* AgHg2BS4 [No. 31]: DFT (r2SCAN) E_form -0.28 eV atom⁻¹
* Sc2TeS2 [No. 71]: hybrid DFT (HSE06) E_form -1.89 eV atom⁻¹
* Ga3AlP4 [P-43m]: DFT (r2SCAN) E_form -0.58 eV atom⁻¹
* SmTaB4 [No. 191]: r2SCAN+rVV10 E_form -0.76 eV atom⁻¹
* AgIrS2 [No. 166]: DFT (r2SCAN) E_form -0.40 eV atom⁻¹
* Zr2MoO6 [No. 2]: hybrid DFT (HSE06) E_form -2.94 eV atom⁻¹
* CsMn2P2 [No. 139]: DFT (r2SCAN) E_form -0.68 eV atom⁻¹
* Sc2CuSi2 [No. 127]: DFT (r2SCAN) E_form -0.69 eV atom⁻¹